DFT results

| compound | case | theory | remark | (+2/0) charge transition level above the VBM of 4H-SiC [eV] |
|---|---|---|---|---|
| C vacancy near the interface of SiO2 on 4H-SiC(11-20) | 0.8 Å into the 4H-SiC from interface 2, at a site bonded to 1 O + 3 Si | TASK | one site in one model; the defect moves or rebonds away from this site; includes a wider rearrangement of the stack; the same calculation in HSE06 missed its lab check | 1.88 |